Simulation summary

- rhombohedral bismuth telluride, point defect S_Te, occupying the 6c position, with site-to-neighbor distances to 3 Bi and 2 Te averaging 3.36 Å: HSE06 distance between S and its nearest neighbor Bi in the 0 charge state 2.75 Å, displacement of S from the lattice site in charge state 0 0.48 Å